Computed values

SnTeO5 in Amm2 by SevenNet-l3i5 (machine-learned potential) (remark: without LO-TO splitting) -> highest zone-center phonon 849 cm-1
Li2RhAl in F-43m, +1.2% uniaxial strain along [110] by DFT (r2SCAN) -> density 4.494 g/cm³, mean distance to the nearest neighbour 2.570 Å, shortest distance from Li to its first shell of neighbours 2.567 Å, longest distance from Li to its first shell of neighbours 2.601 Å, mean transverse strain -0.300 %
Ge2Ga2Te5 in P-3m1 by DFT (r2SCAN) (remark: doubtful: it includes the strain energy of another functional's geometry) -> formation energy -0.13 eV/atom
wurtzite indium phosphide in P63mc by SCAN -> bulk modulus 70 GPa [measured: InP (zincblende, F-43m): bulk modulus 72.3 GPa (300 K, derived from measured elastic stiffnesses)]